PBEsol gives a neutral Ni-on-Sn antisite in Ni2AuSn [Fm-3m] (32-atom cell) a mean outward NN displacement Δr around the defect of -0.033 Å and a displacement d_max of the most displaced host atom of 0.081 Å. PBEsol gives v_In⁰ (4-fold site) in In2Al4N5P [P3m1] (supercell of 36 atoms) a mean outward NN displacement Δr around the defect of 0.121 Å and a displacement d_max of the most displaced host atom of 0.436 Å. PBEsol gives Ba_Sr⁰ in BaSrO2 [C2/m] (-3.6% equibiaxial strain in (11-20) ∥ cubic {110}, supercell size: 36 atoms) a mean outward NN displacement Δr around the defect of 0.086 Å and a displacement d_max of the most displaced host atom of 0.098 Å. LDA gives v_F⁰ (next to 2 Co) in Na2FeCoF6 [C2/m] (supercell of 30 atoms) (remark: doubtful: the result may have an error that comes from the set-up or the analysis) a mean outward NN displacement Δr around the defect of -0.224 Å. PBEsol gives a neutral P-on-Al antisite (site 2 of 2) in Ga2AlP3 [P3m1] (36-atom cell) a mean outward NN displacement Δr around the defect of 0.020 Å and a displacement d_max of the most displaced host atom of 0.040 Å. PBE gives v_Si⁰ (next to 3 Si and 1 Sn) in SnCSi6 [R3m] (supercell of 32 atoms) a mean outward NN displacement Δr around the defect of -0.296 Å and a displacement d_max of the most displaced host atom of 0.867 Å. PBEsol predicts that As_Sb⁰ (next to 2 Al and 2 B) in BAlSbAs [P1] (supercell of 48 atoms) has a mean outward NN displacement Δr around the defect of -0.147 Å and a displacement d_max of the most displaced host atom of 0.172 Å. PBE gives v_Mg⁰ (site 1 of 7) in Mg14SiBi [Amm2] (supercell of 32 atoms) a mean outward NN displacement Δr around the defect of -0.044 Å and a displacement d_max of the most displaced host atom of 0.074 Å.